Computed values

| Crystal | Symmetry | Case | Method | Remark | Result |
|---|---|---|---|---|---|
| monoclinic ZrO2 | P21/c | Zn on Zr's site, net spin 0 μB at charge 0 and 1 μB at charge -1 | DD-r2SCAN | one charge is never the lowest (negative U) | transition level above valence band (0/-1) 1.93 eV; transition level below conduction band (0/-1) 4.08 eV |
| rhombohedral LaAlO3 | R-3c, #167 | Mn_{Al} defect, most favourable atomic arrangement for each defect charge | r2SCAN | not checked against measurements | transition level above valence band (+1/0) 2.41 eV |
| zincblende BN | - | Pd_{i} defect | G0W0@r2SCAN + r2SCAN relaxation energies | a lower state may be missing; not converged with the cell's size; less sure for a partly filled d or f shell; the host's gap may be too narrow; not checked against measurements | transition level above valence band (0/-2) 5.26 eV |
| zircon-type ZrSiO4 | - | Ti_{i} defect | G0W0@r2SCAN + r2SCAN relaxation energies | a lower state may be missing; less sure for a partly filled d or f shell; an unsure finite-size correction; the host's gap may be too narrow; not converged with the cell's size; not checked against measurements | transition level above valence band (+4/+3) 2.33 eV |
| indium interstitial in amorphous La2O3 | - | lowest-energy site per supercell, averaged over supercells | HSE06 on r2SCAN geometries | not checked against measurements; a learned potential made the glass; charge or spin leaves the guest in some cells; this method may prefer other sites | transition level above valence band (+1/0) 3.68 eV |
| Al8SbAs7 | F-43m, #216 | Se_{Sb} defect, ordered alloy | DD-RSH-CAM + a hydrogenic model with r2SCAN's band mass | this method missed its lab check | transition level above valence band (+1/0) 1.75 eV; transition level below conduction band (+1/0) 0.03 eV |
| HfZrO4 | Pc, #7 | Y_{Zr}-H_{i} pair, total magnetization (μB): 1 for q = -1, 0 for q = -2, metastable minimum for q = -2 | HISS | one charge is never the lowest (negative U); this method missed its lab check | transition level above valence band (-1/-2) 3.50 eV; transition level below conduction band (-1/-2) 2.99 eV |
| GaAl3P4 | P-43m, #215 | Pt_{i} defect, ordered alloy | DD-RSH-CAM | a lower state may be missing; spin-orbit coupling matters here, and is left out; less sure for a partly filled d or f shell; a charge may not be stable; this method missed its lab check | transition level above valence band (+2/+1) 0.15 eV; transition level below conduction band (+2/+1) 2.31 eV |
| monoclinic Ga2O3 | - | H_{i}-O_{i} pair, net spin moment: 0 μB for charge +1, 1 μB for charge 0 | HSE06 | one charge is never the lowest (negative U) | transition level above valence band (+1/0) 3.12 eV; transition level below conduction band (+1/0) 1.09 eV |
| hexagonal La2O3 | - | Hf_{La}-N_{O} pair, most favourable atomic arrangement for each defect charge | DD-r2SCAN | its two charges lie on unlike sites or axes; not checked against measurements | transition level above valence band (0/-1) 5.42 eV; pressure coefficient of the transition level's height above the valence band (0/-1) 3 meV/GPa; pressure coefficient of the transition level's depth below the conduction band (0/-1) 0 meV/GPa |
| Ni adsorbed on free-standing monolayer 1T-SnSe2 | - | - | r2SCAN+rVV10 + spin-orbit coupling | at one charge the adatom has sunk in, nearly as a split interstitial; such values missed their lab check | transition level above valence band (+2/+1) -0.59 eV; transition level below conduction band (+2/+1) 1.67 eV; transition level relative to the vacuum level (+2/+1) -6.89 eV |
| AlSb | F-43m, #216 | Pt_{i} defect | HSE06 | a lower state may be missing; spin-orbit coupling matters here, and is left out; less sure for a partly filled d or f shell; a charge may not be stable; this method missed its lab check | transition level above valence band (0/-2) 1.48 eV; transition level below conduction band (0/-2) 0.27 eV |
| MgAl2O4 spinel | Fd-3m, #227 | W_{Al} defect | HSE06 | spin-orbit coupling matters here, and is left out; less sure for a partly filled d or f shell; the host's gap may be too narrow | transition level above valence band (0/-1) 6.69 eV; transition level below conduction band (0/-1) 0.49 eV |
| ScAl7N8 | Cm, #8 | Pd_{i} defect, ordered alloy | r2SCAN with HSE06 band edges | a lower state may be missing; less sure for a partly filled d or f shell; an unsure finite-size correction; the carriers may be the host's own; a charge may not be stable; the host's gap may be too narrow | transition level above valence band (+4/+3) 0.53 eV; transition level below conduction band (+4/+3) 4.81 eV |
| cobalt interstitial in amorphous GeS2 | - | lowest-energy site per supercell, averaged over supercells | DD-PBE0 on r2SCAN geometries | not checked against measurements; a learned potential made the glass; the guest binds to a flaw of the glass in some cells; charge or spin leaves the guest in some cells; an electronic state is unsure; inside a band | transition level above valence band (+3/+2) -0.35 eV |
| Ga3AlP4 | P-43m, #215 | Ir_{Al} defect, ordered alloy | r2SCAN with HSE06 band edges | spin-orbit coupling matters here, and is left out; less sure for a partly filled d or f shell; a lower state may be missing | transition level above valence band (+2/+1) 0.31 eV; transition level below conduction band (+2/+1) 1.97 eV; transition level above valence band (+1/-1) 1.10 eV; transition level below conduction band (+1/-1) 1.19 eV |